At the DFT (LDA) level, tetragonal NiFePt2Ca4N2 in I4/mmm shows a calculated band gap E_g of 0.0 eV.

At the HISS level, orthorhombic Al4AgNiIr2 in Cmmm shows a calculated band gap E_g of 0.0 eV.

At the DFT-HSE06 level, tetragonal NbRb2SeCl5 in I4mm shows a calculated band gap E_g of 2.6 eV.

According to DFT-PBEsol, Nb2IrCo3 in R-3m has a calculated band gap E_g of 0.0 eV.

According to GLLB-SC, CH3Cl in Cmc21 has a calculated band gap E_g of 9.2 eV.

At the DFT-HSE06 level, monoclinic InAlF4 in C2/c (remark: doubtful) shows a calculated band gap E_g of 3.4 eV.

According to DFT-r2SCAN, tetragonal AlRuTa2N2 in P4/nmm has a calculated band gap E_g of 0.0 eV.

According to r2SCAN0, trigonal Zn3CdMg2Se6 in P3m1 has a calculated band gap E_g of 3.3 eV.